First-principles data

According to r²SCAN+rVV10, RbCdGeAs₂ (P1̄) has an energy above the ground-state hull of 0.0 meV per atom, a cohesive energy (E_coh) of 2.87 eV per atom and a ρ of 5.12 g/cm3.

According to r²SCAN, Ba₃Pd₂ThO₉ (P3̄m1) has an n-type DOS effective mass of 3.2 m₀, an electron effective density of states (Nc) at 300 K of 1.4e+20 per cm³, an energy distance from the lowest conduction band to the next of 0.00 eV, a hole effective mass of 4.1 m₀, a hole DOS effective mass of 5.7 m₀ and an effective density of states for holes at T = 300 K of 3.5e+20 per cm³.

According to r²SCAN, RaMnO₃ (P6₃/mmc) has a mean local plus induced spin moment per Mn atom of 2.82 μB.

According to r²SCAN, TaVNiPt (Pmmm) has a magnitude of CQ(V) of 3.63 MHz, a frequency of the uppermost V NQR line of 0.763 MHz, a Ni-site Vzz of -2.59 ×10²¹ V/m², an EFG asymmetry parameter η at the Ni site of 0.18, a magnitude of CQ(Ni) of 10.1 MHz and a frequency of the uppermost Ni NQR line of 5.09 MHz.

At the r²SCAN level, Hf₂Pt₄Zn₃ (C2/m) shows a density of states at the Fermi level of 0.28 per eV per atom.

At the r²SCAN+rVV10 level, RbNp₂SbS₈ (Cm) shows an effective density of states for holes at T = 300 K of 2.6e+19 per cm³, an energy offset ΔE to the next same-spin valence band of 0.52 eV and an energy separation between the spin-up and spin-down valence-band maxima of 0.91 eV.

At the r²SCAN shifted to the HSE06 gap level, pyrochlore Sn₂Nb₂O₇ shows an optical absorption coefficient for vertical transitions at a wavelength of 589 nm of 39 per μm and an ideal solar conversion efficiency of a 0.5 micron thick PV cell without phonon-assisted absorption of 22.9 %.

At the r²SCAN+rVV10 level, Ba₃Sb₄O (P2₁/c) shows an average Ba Bader charge of 1.36 e, an average Sb Bader charge of -0.66 e and an average O Bader charge of -1.43 e.